- low-density a-InGaZnO4 model with ρ = 4.75 g·cm⁻³, O atom (neighbours Ga at 1.84 Å (which has 4 O), Zn at 2.02 Å (4 O), In at 2.09 Å (6 O)), defect-free, quenched sample 3, 1 eV broadening, energy scale calibrated to ZnO's measured peak: r2SCAN with half a core hole (remark: such values missed their lab check; a learned potential made the glass) O K-edge XANES onset energy at σ = 0.25 Mb 531.62 eV, center of gravity of the O K-edge absorption from 528 to 548 eV 538.98 eV, O K-edge XAS peak position (1st of 3 peaks) 536.9 eV, energy position of oxygen K-edge XANES peak 2 of 3 544.5 eV, oxygen K-edge NEXAFS peak position (3rd peak out of 3) 547.0 eV